elementary step Si₃H₈* → SiH₃SiH₂SiH₂* + H* on the Si termination of tetragonal MoSi₂(112) at 12.1 nm⁻² O precoverage, 1.24 nm² cell / harmonic transition-state theory on rev-vdW-DF2 (remark: this method missed its lab check on clean surfaces' barriers; the layer has a lower arrangement that the search missed; the surface itself rearranges; may include a further rebuilding of the surface; any barrier to entering the layer is left out; the saddle is mainly another motion than the bond's breaking) / common logarithm of the reaction probability per surface collision from the gas phase at 300 °C, layer blocking not included -5.7
CH₃OH* dissociation to CH₃O* and H* on the Ru(0001) surface with 1.9 preadsorbed EtCp ligands per nm², 1.59 nm² cell / harmonic transition-state theory on r²SCAN+rVV10//rev-vdW-DF2 (remark: the same calculation in rev-vdW-DF2 missed its lab check on clean surfaces' barriers; any barrier to entering the layer is left out) / common logarithm of the reaction probability per surface collision from the gas phase at 300 °C, layer blocking not included -1.6
dissociation of adsorbed CH₃OH into adsorbed CH₃O and H on Mo(110) with 1.7 preadsorbed ethylbenzene molecules per nm², 1.75 nm² cell, PhEt: ethylbenzene / harmonic transition-state theory on RPBE//rev-vdW-DF2 (remark: the search may have missed a lower arrangement of the layer; any barrier to entering the layer is left out) / common logarithm of the reaction probability per surface collision from the gas phase at 300 °C, layer blocking not included -6.7
RuO₄* → RuO₃* + O* on Ru-precovered, Al-terminated RuAl(100) (22.3 Ru/nm²), 1.07 nm² cell / harmonic transition-state theory on optB88-vdW//rev-vdW-DF2 (remark: the same calculation in rev-vdW-DF2 missed its lab check on clean surfaces' barriers; the surface itself rearranges; the layer rearranges into a lower form than its reference; the layer is metastable; may be too fast, as any rise to the separated fragments isn't counted) / log10 of the reaction probability per gas-surface collision at 300 °C 0.0